{"formula": "β-Si3N4", "case": "interstitial hydrogen, charge +1, C3 symmetry, atom: the defect's H, with 1 N as neighbours", "xc": "r2SCAN", "H···A distance (A = nearest acceptor faced by N–H, here N) [angstrom]": 1.63, "D···A distance (N–H···N, nearest acceptor faced by the bond) [angstrom]": 2.71, "N-H···N angle to the nearest acceptor that the N-H bond points toward [°]": 180}